First-principles data

Task: estimate the DD-PBE0 on HSE06 geometries result for the ($\mathrm{S_{O}}$–$\mathrm{Ta_{Hf}}$) defect complex in m-HfO$_{2}$ (charge -1, spin 1, on the O site with 3 Hf at a mean 2.08 Å, about C1 symmetry, nucleus: Hf with 7 O at 2.06 to 2.25 Å, 3.32 Å from the atom with the most spin) (remark: hardly checked against measurements for such a metal; the isotropic part lacks core polarization).
Answer: isotropic component of the ¹⁷⁷Hf hyperfine tensor 5.58 MHz and ¹⁷⁷Hf dipolar HFC A$_{dip}$ (A∥ = A$_{iso}$ + 2A_dip) -0.12 MHz